Relaxed structures from a DFT study of these cases:
- a 2-atom Re cluster on monolayer 1T-HfS2
- a single Re adatom on monolayer 1T-HfS2
- a 3-atom Re cluster on monolayer 1T-HfS2
- a 4-atom Re cluster on monolayer 1T-HfS2
- a 5-atom Re cluster on monolayer 1T-HfS2
- a 6-atom Re cluster on monolayer 1T-HfS2

They can include metastable forms and reference structures, such as a clean host or a free molecule. Learned potentials proposed many of the starting structures, and made any amorphous part.

A slab (Hf16Re3S32, net moment 1.2 μB), relaxed in rev-vdW-DF2:
51
Lattice="14.5171 0 0 7.2586 12.5722 0 0 0 21.3752" pbc="T T F"
S 14.447 8.429 1.829
S 18.217 8.429 1.829
S 16.332 11.682 1.825
S 16.332 5.137 1.917
S 5.549 5.227 1.946
S 12.598 5.227 1.947
S 3.617 2.059 2.018
S 7.298 2.134 1.975
S 10.848 2.135 1.975
S 14.53 2.059 2.018
S 12.672 11.52 1.989
S 19.992 11.521 1.989
S 9.073 5.266 2.091
S 7.27 8.341 2.114
S 10.877 8.341 2.114
S 9.073 11.478 2.063
Hf 3.653 6.29 3.123
Hf 14.494 6.291 3.123
Hf 16.332 9.584 3.096
Hf 7.239 0.031 3.418
Hf 10.907 0.031 3.418
Hf 5.488 3.12 3.396
Hf 12.658 3.12 3.397
Hf 12.71 9.469 3.447
Hf 19.953 9.47 3.447
Hf 1.814 3.05 3.455
Hf 9.073 3.14 3.528
Hf 7.258 12.545 3.501
Hf 10.889 12.545 3.501
Hf 7.286 6.26 3.57
Hf 10.861 6.26 3.57
Hf 9.073 9.42 3.56
S 16.331 7.689 4.773
S 14.596 10.48 4.785
S 18.067 10.48 4.785
S 5.474 1.038 4.902
S 9.073 1.018 4.892
S 12.672 1.038 4.902
S 3.712 4.128 4.9
S 14.434 4.128 4.901
S 5.24 7.273 4.947
S 12.906 7.273 4.947
S 1.815 1.038 4.96
S 7.231 4.159 4.966
S 10.915 4.159 4.966
S 9.073 7.308 5.034
S 7.206 10.457 4.971
S 10.941 10.457 4.971
Re 14.996 6.15 5.92
Re 17.668 6.151 5.92
Re 16.332 5.81 7.714

A slab (Hf16Re4S32, net moment 2 μB), relaxed in r2SCAN+rVV10:
52
Lattice="14.534 0 0 7.267 12.5868 0 0 0 21.4" pbc="T T F"
S 3.636 2.088 1.98
S 10.896 2.113 1.984
S 14.52 2.101 1.981
S 5.465 5.245 1.982
S 9.094 5.233 1.984
S 12.708 5.239 2.006
S 16.349 5.245 1.977
S 7.281 8.374 1.983
S 10.896 8.377 1.981
S 14.534 8.389 1.977
S 18.168 8.391 1.97
S 9.092 11.543 1.986
S 12.71 11.546 1.98
S 16.359 11.551 1.981
S 19.977 11.558 1.983
S 7.343 2.142 2.094
Hf 10.903 0.036 3.407
Hf 14.527 0.004 3.404
Hf 5.405 3.13 3.355
Hf 12.692 3.128 3.429
Hf 16.32 3.16 3.416
Hf 7.299 6.277 3.407
Hf 10.871 6.281 3.429
Hf 14.518 6.284 3.407
Hf 18.169 6.303 3.417
Hf 5.453 9.442 3.413
Hf 9.084 9.432 3.404
Hf 12.714 9.407 3.416
Hf 16.36 9.437 3.417
Hf 14.497 12.556 3.355
Hf 10.87 12.569 3.465
Hf 9.172 3.198 3.579
S 3.621 4.193 4.84
S 16.351 7.343 4.849
S 5.449 7.353 4.848
S 7.264 10.487 4.84
S 14.525 10.48 4.84
S 18.176 10.483 4.848
S 12.806 0.978 4.943
S 1.817 1.058 4.865
S 5.455 1.052 4.871
S 14.547 4.195 4.87
S 12.723 7.354 4.869
S 9.067 7.455 4.943
S 10.909 10.485 4.865
S 11.069 4.293 5.027
S 9.067 0.778 5.056
S 7.024 4.316 5.056
Re 10.936 2.165 5.715
Re 9.159 5.242 5.715
Re 8.393 2.748 6.176
Re 10.003 3.678 7.479

A slab (Hf16Re4S32, net moment 2 μB), relaxed in r2SCAN+rVV10:
52
Lattice="14.534 0 0 7.267 12.5868 0 0 0 21.4" pbc="T T F"
S 7.268 1.911 1.827
S 5.288 5.338 1.826
S 9.245 5.338 1.824
S 3.442 1.988 1.946
S 11.093 1.986 1.944
S 7.267 8.614 1.943
S 12.79 5.211 2.037
S 16.279 5.211 2.039
S 10.908 8.471 2.036
S 18.16 8.471 2.038
S 12.652 11.493 2.038
S 16.416 11.492 2.038
S 14.535 2.058 2.123
S 14.534 8.391 2.096
S 9.049 11.559 2.123
S 20.02 11.559 2.123
Hf 5.243 3.027 3.323
Hf 9.292 3.025 3.32
Hf 10.908 6.298 3.287
Hf 18.159 6.298 3.291
Hf 7.266 6.535 3.319
Hf 14.534 12.576 3.29
Hf 12.736 3.139 3.504
Hf 16.332 3.139 3.505
Hf 14.533 6.307 3.55
Hf 12.729 9.433 3.55
Hf 9.087 9.46 3.503
Hf 19.981 9.461 3.504
Hf 10.884 12.574 3.505
Hf 18.184 12.574 3.505
Hf 0 0 3.639
S 7.268 4.197 3.644
Hf 16.338 9.433 3.551
S 5.486 1.024 4.922
S 9.048 1.024 4.921
S 3.63 4.239 4.922
S 10.904 4.239 4.918
S 5.412 7.325 4.921
S 9.123 7.324 4.918
S 12.673 7.317 4.919
S 16.393 7.317 4.921
S 14.533 10.538 4.92
S 1.846 1.066 5.004
S 12.688 1.066 5.003
S 14.533 4.189 4.965
S 7.267 10.455 5.003
S 10.895 10.492 4.965
S 18.173 10.492 4.966
Re 7.268 2.585 5.432
Re 5.872 5.002 5.432
Re 8.663 5.002 5.43
Re 7.267 4.197 7.137

A slab (Hf16Re4S32), relaxed in r2SCAN+rVV10:
52
Lattice="14.534 0 0 7.267 12.5868 0 0 0 21.4" pbc="T T F"
S 5.815 5.104 1.365
S 16.163 4.947 1.652
S 14.443 8.384 1.663
S 12.685 11.571 1.917
S 16.362 11.749 1.895
S 3.557 2.121 1.96
S 7.388 2.127 1.976
S 10.867 8.369 1.976
S 7.226 8.458 1.953
S 9.043 11.546 2.004
S 14.471 2.116 2.121
S 9.135 5.232 2.085
S 12.706 5.229 2.078
S 18.224 8.395 2.099
S 19.95 11.588 2.061
S 10.884 2.158 2.16
Hf 3.736 5.931 2.414
Hf 16.147 9.502 3.089
Hf 5.473 3.14 3.165
Hf 7.141 6.306 3.236
Hf 14.758 6.37 3.297
Hf 12.751 9.416 3.312
Hf 9.105 9.425 3.438
Hf 10.896 12.549 3.407
Hf 14.515 12.566 3.372
Hf 10.851 0.005 3.527
Hf 14.529 0.041 3.497
Hf 1.846 3.155 3.481
Hf 10.936 6.313 3.474
Hf 5.528 9.533 3.459
Hf 9.052 3.182 3.566
Hf 12.712 3.207 3.564
Re 17.735 7.823 4.537
S 5.441 1.125 4.744
Re 4.638 5.455 4.729
S 9.01 7.325 4.808
S 18.053 10.374 4.832
S 10.954 10.466 4.833
S 14.53 10.511 4.815
S 1.822 0.975 4.881
S 9.017 1.053 4.934
S 6.948 4.318 4.856
S 14.607 4.316 4.947
S 12.895 7.387 4.851
S 7.298 10.491 4.914
S 12.689 1.046 4.96
S 10.867 4.255 4.995
S 5.622 7.54 5.142
Re 15.109 8.236 5.245
Re 16.664 5.696 5.253
S 3.341 3.671 5.516
S 16.694 7.493 6.687

A slab (Hf16Re4S32), relaxed in PBEsol:
52
Lattice="14.3895 0 0 7.1948 12.4617 0 0 0 21.1873" pbc="T T F"
S 11 1.939 1.617
S 8.978 5.441 1.619
S 12.665 5.235 1.707
S 14.47 1.913 1.927
S 5.43 5.14 1.928
S 16.247 5.158 1.851
S 18.031 8.334 1.921
S 14.389 8.376 1.851
S 10.69 8.46 1.927
S 16.159 11.478 1.927
S 3.588 1.986 2.034
S 12.507 11.461 2.034
S 7.233 8.344 2.087
S 19.836 11.438 2.087
S 8.97 11.41 2.19
S 7.244 2.105 2.264
Hf 9.348 3.32 2.839
Hf 12.657 3.108 3.098
Hf 10.819 6.292 3.098
Hf 14.416 6.246 3.21
Hf 17.983 6.253 3.342
Hf 16.205 9.332 3.343
Hf 10.734 0.034 3.361
Hf 16.177 3.121 3.366
Hf 5.276 3.167 3.434
Hf 7.195 6.164 3.362
Hf 12.59 9.334 3.366
Hf 14.374 12.332 3.434
Hf 19.772 9.339 3.476
Hf 8.964 9.311 3.613
Hf 10.76 12.443 3.613
Hf 21.539 12.454 3.613
S 14.352 4.19 4.683
S 11.187 4.382 4.685
S 12.604 7.219 4.684
Re 7.657 2.344 4.804
S 5.374 7.23 4.841
S 16.162 7.254 4.755
S 17.941 10.386 4.84
S 12.45 1.187 4.941
S 3.487 4.215 4.852
S 9.052 7.073 4.941
S 14.387 10.259 4.852
S 1.779 1.121 4.969
S 5.491 1.093 4.993
S 10.854 10.327 4.97
S 7.142 10.355 5.02
Re 10.296 2.286 5.281
Re 8.926 4.658 5.281
S 8.915 0.369 5.388
S 6.575 4.42 5.389
Re 8.901 3.061 6.979

A slab (Hf16Re4S32), relaxed in rev-vdW-DF2:
52
Lattice="14.5171 0 0 7.2586 12.5722 0 0 0 21.3752" pbc="T T F"
S 10.973 2.005 1.776
S 9.038 5.359 1.776
S 7.199 2.06 1.903
S 12.7 5.237 1.901
S 16.337 5.213 1.934
S 14.498 8.399 1.934
S 18.159 8.388 1.92
S 16.328 11.565 1.95
S 14.562 2.044 1.966
S 5.478 5.215 1.95
S 7.324 8.43 1.995
S 10.866 8.447 1.967
S 20.035 11.558 1.995
S 3.697 2.077 2.099
S 9.121 11.552 2.092
S 12.722 11.592 2.099
Hf 9.121 3.171 3.004
Hf 12.704 3.07 3.331
Hf 7.222 6.317 3.35
Hf 10.826 6.324 3.332
Hf 14.456 6.251 3.336
Hf 16.337 3.158 3.43
Hf 18.116 6.311 3.381
Hf 5.47 9.444 3.401
Hf 12.718 9.426 3.431
Hf 16.338 9.39 3.381
Hf 18.154 12.526 3.351
Hf 7.346 0.005 3.484
Hf 14.515 0.036 3.537
Hf 5.493 3.216 3.485
Hf 9.104 9.41 3.538
Hf 10.853 12.552 3.515
S 10.902 4.199 4.722
S 14.46 4.186 4.831
S 12.67 7.286 4.831
S 16.314 7.323 4.819
S 5.42 7.367 4.832
S 18.163 10.44 4.833
S 3.563 4.247 4.871
S 14.534 10.391 4.871
S 7.232 10.462 4.918
S 12.73 1.028 4.966
S 1.848 1.089 4.964
S 9.07 7.368 4.967
S 10.941 10.485 4.964
S 5.721 1.207 5.075
Re 7.874 2.45 5.306
S 9.104 0.324 5.391
S 6.647 4.58 5.389
Re 10.632 2.065 5.477
Re 8.918 5.032 5.478
Re 9.378 3.32 7.048

A slab (Hf16Re4S32, net moment 2 μB), relaxed in PBEsol:
52
Lattice="14.3895 0 0 7.1948 12.4617 0 0 0 21.1873" pbc="T T F"
S 7.194 1.915 1.797
S 5.256 5.273 1.797
S 9.133 5.273 1.797
S 3.384 1.954 1.881
S 11.005 1.955 1.882
S 7.195 8.553 1.881
S 12.658 5.162 2
S 16.121 5.162 2
S 10.799 8.381 2
S 17.98 8.381 2
S 12.531 11.381 2
S 16.248 11.381 2
S 14.39 2.039 2.071
S 14.39 8.308 2.062
S 8.961 11.442 2.071
S 19.818 11.442 2.071
Hf 5.169 2.985 3.241
Hf 9.219 2.986 3.241
Hf 7.196 6.491 3.241
Hf 10.801 6.236 3.286
Hf 17.979 6.236 3.287
Hf 14.39 12.452 3.287
Hf 12.612 3.106 3.475
Hf 16.168 3.106 3.475
Hf 14.39 6.24 3.515
Hf 12.599 9.342 3.515
Hf 16.181 9.342 3.515
Hf 8.996 9.37 3.474
Hf 19.783 9.368 3.474
Hf 10.773 12.448 3.474
Hf 18.005 12.448 3.474
Hf 0 0 3.588
S 7.193 4.153 3.655
S 5.414 1.027 4.892
S 8.976 1.027 4.892
S 14.389 4.149 4.943
S 3.596 4.175 4.892
S 10.793 4.176 4.892
S 12.541 7.24 4.902
S 16.239 7.24 4.903
S 5.378 7.259 4.892
S 9.013 7.259 4.892
S 10.788 10.388 4.943
S 14.39 10.443 4.902
S 17.992 10.387 4.943
S 1.822 1.052 4.975
S 12.568 1.052 4.975
S 7.195 10.358 4.975
Re 7.195 2.537 5.371
Re 5.794 4.963 5.37
Re 8.595 4.962 5.372
Re 7.194 4.154 7.083

A slab (Hf16Re4S32, net moment 2 μB), relaxed in rev-vdW-DF2:
52
Lattice="14.5171 0 0 7.2586 12.5722 0 0 0 21.3752" pbc="T T F"
S 7.259 1.922 1.816
S 5.294 5.325 1.816
S 9.223 5.325 1.816
S 3.428 1.979 1.915
S 11.089 1.979 1.915
S 7.259 8.614 1.915
S 12.775 5.208 2.024
S 16.26 5.208 2.024
S 10.898 8.459 2.024
S 18.136 8.459 2.024
S 12.64 11.477 2.024
S 16.394 11.477 2.024
S 14.517 2.053 2.098
S 14.517 8.381 2.09
S 9.036 11.546 2.097
S 19.998 11.546 2.098
Hf 5.218 3.013 3.307
Hf 9.298 3.013 3.306
Hf 10.894 6.289 3.291
Hf 18.14 6.289 3.291
Hf 7.259 6.546 3.306
Hf 14.517 12.565 3.291
Hf 12.725 3.134 3.496
Hf 16.309 3.133 3.496
Hf 9.076 9.454 3.496
Hf 19.958 9.454 3.496
Hf 10.868 12.557 3.496
Hf 18.166 12.557 3.496
Hf 0 0 3.632
S 7.258 4.191 3.645
Hf 14.517 6.3 3.556
Hf 12.714 9.422 3.556
Hf 16.32 9.422 3.556
S 5.47 1.021 4.933
S 9.047 1.021 4.933
S 3.619 4.226 4.933
S 10.898 4.226 4.932
S 5.408 7.324 4.933
S 9.109 7.325 4.932
S 12.653 7.305 4.936
S 16.381 7.305 4.936
S 14.517 10.534 4.936
S 1.842 1.064 5.009
S 12.675 1.064 5.009
S 14.517 4.182 4.975
S 7.259 10.445 5.009
S 10.88 10.482 4.975
S 18.154 10.481 4.975
Re 7.259 2.57 5.425
Re 5.855 5.001 5.425
Re 8.662 5.001 5.425
Re 7.259 4.191 7.143

A slab (Hf16Re5S32, net moment 1 μB), relaxed in r2SCAN+rVV10:
53
Lattice="14.534 0 0 7.267 12.5868 0 0 0 21.4" pbc="T T F"
S 5.379 5.174 1.811
S 3.628 2.069 1.933
S 16.303 5.195 1.91
S 18.137 8.412 1.888
S 7.321 2.118 1.983
S 10.918 2.137 2.036
S 14.533 2.073 1.985
S 9.163 5.295 2.033
S 10.95 8.336 2.039
S 14.474 8.376 2.011
S 7.327 8.473 1.973
S 12.724 11.5 2.044
S 16.367 11.563 1.967
S 20.015 11.564 2.004
S 9.11 11.55 2.06
S 12.627 5.271 2.167
Hf 7.133 6.282 3.084
Hf 5.424 3.083 3.343
Hf 18.116 6.288 3.301
Hf 19.918 9.429 3.334
Hf 3.666 0.014 3.423
Hf 10.899 0.01 3.449
Hf 1.841 3.125 3.429
Hf 12.803 3.112 3.42
Hf 9.1 3.19 3.421
Hf 14.572 6.266 3.38
Hf 16.308 9.446 3.378
Hf 14.545 12.568 3.42
Hf 9.237 9.447 3.49
Hf 12.663 9.39 3.51
Hf 7.301 12.57 3.476
Hf 10.895 6.407 3.74
S 5.398 7.288 4.706
S 3.645 4.213 4.787
S 16.426 7.341 4.797
S 18.149 10.461 4.822
S 12.72 1.038 4.886
S 1.828 1.071 4.895
S 5.498 1.105 4.852
S 9.088 1.066 4.865
S 7.151 4.189 4.863
S 14.582 4.172 4.875
S 8.567 7.335 4.863
S 14.583 10.507 4.877
S 7.069 10.521 4.979
S 11 10.777 5.139
S 11.019 3.979 5.182
S 13.104 7.286 5.155
Re 9.107 5.273 5.666
Re 11.196 8.522 5.844
Re 9.087 9.838 6.06
Re 11.334 6.099 6.395
Re 9.335 7.418 6.973

A slab (Hf16Re5S32, net moment 3 μB), relaxed in r2SCAN+rVV10:
53
Lattice="14.534 0 0 7.267 12.5868 0 0 0 21.4" pbc="T T F"
S 8.858 5.114 1.695
S 10.926 2.09 1.927
S 12.842 5.234 1.932
S 7.273 8.417 1.926
S 10.954 8.505 1.932
S 7.165 2.059 1.966
S 5.366 5.176 1.965
S 14.601 8.43 1.972
S 18.208 8.415 1.961
S 16.392 11.561 1.961
S 20.078 11.592 2.038
S 16.313 5.207 2.138
S 12.666 11.524 2.139
S 3.557 2.053 2.207
S 14.617 2.119 2.166
S 9.144 11.6 2.166
Hf 10.714 6.187 2.835
Hf 9.03 3.086 3.319
Hf 7.186 6.277 3.319
Hf 12.664 3.165 3.374
Hf 18.165 6.329 3.382
Hf 9.071 9.384 3.372
Hf 19.981 9.456 3.398
Hf 14.564 12.567 3.382
Hf 18.179 12.577 3.398
Hf 5.419 3.128 3.522
Hf 16.364 9.448 3.479
Hf 0.016 0.009 3.614
Hf 14.588 6.465 3.577
Hf 12.892 9.401 3.577
Hf 16.354 3.189 3.665
Hf 10.938 12.565 3.667
S 12.343 7.126 4.464
S 10.804 4.287 4.643
S 9.114 7.214 4.643
S 9.115 1.102 4.825
S 7.306 4.218 4.808
S 5.511 7.342 4.825
S 12.662 1.109 4.901
S 7.291 10.411 4.9
S 18.227 10.524 4.88
S 5.519 1.064 4.982
S 3.681 4.247 4.982
S 16.588 7.38 4.953
S 14.685 10.676 4.953
S 1.812 1.046 5.085
S 14.373 4.296 5.082
S 10.907 10.301 5.082
Re 14.787 8.537 5.832
Re 13.45 6.266 6.356
Re 12.151 8.515 6.355
Re 14.698 7.174 8.004
Re 13.562 9.139 8.004

A slab (Hf16Re5S32, net moment 3 μB), relaxed in r2SCAN+rVV10:
53
Lattice="14.534 0 0 7.267 12.5868 0 0 0 21.4" pbc="T T F"
S 14.498 2.041 1.794
S 3.692 2.097 1.943
S 10.781 2.061 1.883
S 19.961 11.482 1.912
S 7.278 2.112 2
S 9.101 5.267 2.037
S 12.789 5.324 2.007
S 7.269 8.377 2.022
S 10.931 8.385 2.023
S 9.105 11.516 1.972
S 12.746 11.524 1.982
S 16.297 11.549 1.953
S 5.397 5.281 2.107
S 16.373 5.315 2.06
S 18.144 8.347 2.056
S 14.541 8.303 2.158
Hf 12.611 3.139 3.217
Hf 16.298 3.107 3.156
Hf 10.903 0.007 3.347
Hf 21.74 12.564 3.298
Hf 5.519 3.149 3.416
Hf 10.96 6.278 3.402
Hf 12.741 9.491 3.409
Hf 16.357 9.512 3.38
Hf 10.914 12.576 3.382
Hf 7.286 0.043 3.477
Hf 9.127 3.171 3.458
Hf 7.266 6.303 3.495
Hf 5.444 9.428 3.455
Hf 9.085 9.425 3.459
Hf 18.096 6.309 3.581
Hf 14.628 6.218 3.747
S 14.407 3.796 4.716
S 1.8 1.001 4.818
S 12.7 1.046 4.752
S 7.263 10.534 4.836
S 18.196 10.565 4.836
S 5.429 1.048 4.866
S 9.119 1.042 4.864
S 7.272 4.195 4.896
S 9.119 7.346 4.889
S 5.484 7.378 4.942
S 10.905 10.515 4.861
S 14.521 10.529 4.89
S 3.712 4.085 5.036
S 10.866 4.161 4.953
S 12.57 7.426 5.106
S 16.511 7.712 5.13
Re 12.921 5.081 5.75
Re 16.193 3.186 5.951
Re 16.725 5.595 6.172
Re 14.552 6.866 6.374
Re 14.81 4.724 7.383

A slab (Hf16Re5S32, net moment 3 μB), relaxed in r2SCAN+rVV10:
53
Lattice="14.534 0 0 7.267 12.5868 0 0 0 21.4" pbc="T T F"
S 9.02 11.535 1.798
S 3.661 2.149 1.944
S 7.176 8.306 1.884
S 19.925 11.546 1.912
S 10.888 2.108 2.021
S 14.527 2.127 1.972
S 5.468 5.249 2
S 9.112 5.248 2.039
S 12.726 5.273 2.024
S 16.355 5.275 1.981
S 18.151 8.339 1.952
S 11.006 8.412 2.006
S 7.273 2.035 2.107
S 12.788 11.521 2.058
S 16.3 11.54 2.055
S 14.46 8.441 2.158
Hf 9.027 9.353 3.215
Hf 10.844 12.564 3.161
Hf 5.461 9.439 3.347
Hf 21.751 12.545 3.297
Hf 5.486 3.206 3.413
Hf 16.348 3.163 3.385
Hf 14.593 6.286 3.405
Hf 10.917 6.353 3.405
Hf 16.418 9.408 3.378
Hf 10.885 0 3.454
Hf 9.092 3.14 3.498
Hf 12.704 3.155 3.457
Hf 3.683 6.288 3.479
Hf 7.312 6.318 3.46
Hf 14.51 12.517 3.578
Hf 12.698 9.56 3.748
S 10.488 10.578 4.719
S 12.754 1.023 4.835
S 1.766 1.06 4.821
S 7.255 10.476 4.751
S 18.247 10.476 4.835
S 9.131 1.059 4.942
S 3.624 4.178 4.866
S 7.268 4.2 4.896
S 10.923 4.223 4.89
S 14.557 4.189 4.861
S 16.378 7.313 4.889
S 5.462 7.377 4.865
S 5.391 1.172 5.03
S 9.036 7.33 4.954
S 12.715 7.174 5.109
S 14.933 10.445 5.129
Re 10.861 8.649 5.75
Re 10.853 12.431 5.953
Re 13.206 11.687 6.17
Re 13.221 9.171 6.375
Re 11.496 10.465 7.384

A slab (Hf16Re5S32, net moment 1 μB), relaxed in r2SCAN+rVV10:
53
Lattice="14.534 0 0 7.267 12.5868 0 0 0 21.4" pbc="T T F"
S 9.029 5.194 1.348
S 5.529 5.219 1.36
S 7.258 1.841 1.527
S 3.405 1.842 1.716
S 11.129 1.84 1.702
S 12.89 5.201 1.723
S 16.189 5.208 1.732
S 14.551 1.89 1.856
S 10.778 8.661 2.02
S 18.28 8.653 2.022
S 12.686 11.543 2.129
S 16.37 11.544 2.117
S 14.524 8.453 2.156
S 9.068 11.338 2.304
S 20.003 11.325 2.306
S 7.256 8.275 2.532
Hf 9.151 3.044 2.557
Hf 5.375 3.06 2.558
Hf 3.724 6.307 2.681
Hf 10.808 6.316 2.683
Hf 12.801 3.077 3.134
Hf 16.3 3.088 3.163
Hf 7.305 5.801 3.329
Hf 14.528 6.23 3.339
Hf 7.265 0.031 3.465
Hf 10.832 12.572 3.533
Hf 18.23 12.576 3.513
Hf 12.657 9.441 3.569
Hf 16.398 9.441 3.562
Hf 7.263 12.457 3.574
Hf 5.454 9.174 4.017
Hf 9.057 9.178 3.993
S 3.633 4.224 4.443
S 10.94 4.202 4.442
S 5.523 1.504 4.634
S 9.028 1.492 4.635
S 14.53 4.148 4.691
S 12.403 7.153 4.718
S 16.648 7.167 4.712
S 1.834 1.195 4.868
S 12.701 1.194 4.854
S 14.529 10.566 4.936
Re 5.899 4.184 5.022
Re 8.685 4.154 5.025
Re 9.912 6.294 5.107
S 10.99 10.561 5.082
S 18.06 10.572 5.071
Re 4.612 6.317 5.152
S 7.266 10.599 5.193
Re 7.137 6.356 5.957
S 8.915 8.001 6.265
S 5.544 8.081 6.33
S 7.315 4.187 6.887

A slab (Hf16Re5S32, net moment 3 μB), relaxed in r2SCAN+rVV10:
53
Lattice="14.534 0 0 7.267 12.5868 0 0 0 21.4" pbc="T T F"
S 19.765 11.372 1.671
S 10.952 2.166 1.944
S 9.207 11.537 1.916
S 16.275 11.482 1.871
S 7.249 2.151 1.991
S 14.593 2.232 2.002
S 9.131 5.293 2.017
S 7.295 8.349 1.954
S 18.111 8.269 1.991
S 3.638 2.194 2.13
S 5.444 5.239 2.077
S 16.357 5.193 2.112
S 12.759 5.266 2.099
S 14.494 8.346 2.05
S 10.939 8.419 2.069
S 12.694 11.528 2.053
Hf 21.622 12.471 2.781
Hf 18.076 12.569 3.222
Hf 7.292 0 3.346
Hf 19.914 9.355 3.335
Hf 9.111 3.156 3.38
Hf 9.038 9.426 3.39
Hf 16.338 9.404 3.405
Hf 3.695 0.11 3.498
Hf 12.749 3.135 3.502
Hf 5.466 3.174 3.516
Hf 7.287 6.274 3.457
Hf 10.943 6.3 3.513
Hf 14.576 6.278 3.539
Hf 12.755 9.451 3.507
Hf 3.606 6.224 3.55
Hf 1.902 3.188 3.802
S 1.309 0.826 4.516
S 7.198 10.607 4.631
S 12.648 0.844 4.706
S 18.181 10.52 4.744
S 9.152 1.024 4.774
S 7.374 4.212 4.901
S 10.894 4.175 4.905
S 5.487 7.403 4.884
S 9.073 7.395 4.894
S 14.577 10.533 4.87
S 5.733 1.061 4.966
S 12.725 7.371 4.966
S 16.366 7.516 5.005
S 10.893 10.434 5.041
S 3.977 4.273 5.247
S 14.359 4.34 5.24
Re 14.459 2.082 5.683
Re 16.441 5.257 5.716
Re 3.683 1.72 5.96
Re 9.817 12.333 5.954
Re 1.803 3.065 6.737

A slab (Hf16Re5S32, net moment 0.6 μB), relaxed in PBEsol:
53
Lattice="14.3895 0 0 7.1948 12.4617 0 0 0 21.1873" pbc="T T F"
S 19.512 11.206 1.61
S 16.115 11.345 1.8
S 7.186 2.13 1.941
S 10.84 2.137 1.891
S 7.223 8.267 1.929
S 9.11 11.415 1.865
S 14.465 2.217 1.954
S 9.04 5.249 1.983
S 17.913 8.181 1.968
S 10.832 8.347 2.044
S 14.351 8.282 2.025
S 12.586 11.396 1.99
S 3.616 2.179 2.063
S 16.199 5.141 2.072
S 5.396 5.189 2.052
S 12.634 5.223 2.058
Hf 21.345 12.327 2.705
Hf 17.887 12.423 3.198
Hf 9.021 3.12 3.343
Hf 19.701 9.257 3.313
Hf 14.457 12.448 3.3
Hf 3.675 0.086 3.399
Hf 12.604 3.09 3.436
Hf 7.216 6.215 3.438
Hf 8.942 9.338 3.369
Hf 16.173 9.338 3.415
Hf 5.437 3.127 3.49
Hf 3.579 6.176 3.519
Hf 10.832 6.245 3.481
Hf 14.426 6.251 3.502
Hf 12.637 9.367 3.498
Hf 1.896 3.164 3.736
S 1.285 0.817 4.363
S 7.114 10.544 4.599
S 12.516 0.823 4.671
S 9.059 1.021 4.757
S 18.01 10.421 4.754
S 5.702 1.024 4.934
S 10.802 4.126 4.873
S 7.3 4.16 4.89
S 5.432 7.322 4.879
S 8.987 7.336 4.884
S 14.433 10.447 4.871
S 12.596 7.295 4.955
S 16.198 7.455 5.018
S 10.795 10.386 5.028
S 14.214 4.269 5.22
S 3.928 4.22 5.258
Re 14.333 2.019 5.628
Re 16.243 5.206 5.624
Re 3.675 1.722 5.829
Re 9.658 12.238 5.87
Re 1.808 3.006 6.688

A slab (Hf16Re5S32, net moment 0.6 μB), relaxed in rev-vdW-DF2:
53
Lattice="14.5171 0 0 7.2586 12.5722 0 0 0 21.3752" pbc="T T F"
S 19.706 11.33 1.632
S 16.259 11.458 1.833
S 10.94 2.159 1.918
S 7.286 8.335 1.933
S 9.195 11.518 1.894
S 7.251 2.147 1.962
S 14.589 2.232 1.993
S 9.123 5.291 2
S 18.069 8.258 1.978
S 14.481 8.36 2.043
S 12.685 11.511 2.029
S 3.637 2.189 2.106
S 5.44 5.23 2.066
S 16.335 5.17 2.107
S 12.749 5.263 2.087
S 10.932 8.417 2.063
Hf 21.557 12.437 2.742
Hf 18.051 12.54 3.225
Hf 19.875 9.336 3.325
Hf 14.58 12.563 3.33
Hf 9.101 3.151 3.368
Hf 9.015 9.408 3.381
Hf 16.319 9.415 3.442
Hf 3.695 0.091 3.459
Hf 12.716 3.113 3.478
Hf 5.483 3.155 3.509
Hf 3.601 6.228 3.54
Hf 7.277 6.266 3.453
Hf 10.933 6.298 3.505
Hf 14.559 6.31 3.528
Hf 12.754 9.45 3.519
Hf 1.913 3.173 3.801
S 1.281 0.81 4.461
S 7.174 10.604 4.622
S 12.636 0.835 4.707
S 9.141 1.03 4.787
S 18.176 10.514 4.776
S 7.364 4.202 4.916
S 10.893 4.165 4.909
S 5.481 7.389 4.895
S 9.063 7.395 4.905
S 14.56 10.539 4.899
S 5.751 1.05 4.972
S 12.708 7.365 4.984
S 16.345 7.527 5.048
S 10.884 10.457 5.062
S 3.992 4.282 5.301
S 14.316 4.339 5.29
Re 16.393 5.245 5.649
Re 14.46 2.069 5.71
Re 3.7 1.732 5.913
Re 9.776 12.338 5.95
Re 1.83 3.048 6.756

A slab (Hf16Re5S32, net moment 2.7 μB), relaxed in PBEsol:
53
Lattice="14.3895 0 0 7.1948 12.4617 0 0 0 21.1873" pbc="T T F"
S 10.656 2.043 1.833
S 14.367 2.032 1.776
S 3.664 2.079 1.893
S 7.209 2.084 1.938
S 9.011 11.402 1.927
S 12.624 11.409 1.922
S 16.136 11.444 1.89
S 19.766 11.366 1.87
S 9.001 5.214 1.996
S 12.677 5.291 1.991
S 16.219 5.276 2.014
S 7.191 8.29 1.979
S 10.818 8.293 1.977
S 17.967 8.254 2.017
S 5.338 5.228 2.069
S 14.402 8.216 2.106
Hf 16.17 3.09 3.125
Hf 12.476 3.095 3.151
Hf 10.79 0.007 3.312
Hf 16.195 9.441 3.327
Hf 10.813 12.441 3.335
Hf 21.519 12.427 3.275
Hf 7.211 0.045 3.438
Hf 5.482 3.103 3.377
Hf 9.012 3.134 3.432
Hf 10.821 6.215 3.383
Hf 5.388 9.335 3.423
Hf 8.994 9.329 3.413
Hf 12.611 9.402 3.366
Hf 7.187 6.239 3.463
Hf 17.937 6.253 3.556
Hf 14.495 6.174 3.703
S 12.572 1.046 4.719
S 14.239 3.756 4.692
S 1.798 0.986 4.809
S 5.374 1.034 4.839
S 9.026 1.024 4.842
S 7.193 10.43 4.818
S 10.797 10.411 4.83
S 18.009 10.463 4.812
S 10.754 4.094 4.928
S 7.192 4.154 4.883
S 5.432 7.307 4.931
S 9.029 7.276 4.871
S 14.38 10.415 4.859
S 3.673 4.006 5.03
S 12.445 7.367 5.083
S 16.347 7.663 5.119
Re 12.766 5.058 5.713
Re 16.013 3.129 5.901
Re 16.547 5.541 6.085
Re 14.422 6.813 6.339
Re 14.62 4.645 7.331
